LDA run on (010)-oriented loellingite FeAs2 surface, 8.8 Å thick film (remark: doubtful) finished: E_vac − EF = 5.13 eV
PBE+D3(BJ) run on Janus PtSSe, two-dimensional structure, thickness of 4 layers (remark: doubtful) finished: E_vac − EF = 5.58 eV
PBE+D3(BJ) run on CuSnO2 (space group P4mm), sheet, 2 layers (remark: doubtful) finished: E_vac − EF = 5.17 eV
PBE run on (11-20)-oriented HfNbC2 surface (space group R-3m), 6.4 Å thick film finished: E_vac − EF = 3.64 eV